First-principles data

| Compound | Space group | Case | Theory | net magnetization [μ_B/atom] |
|---|---|---|---|---|
| ErPtBi | F-43m | -1% biaxial strain in the (001) plane | DFT (PBEsol) | 0.91 |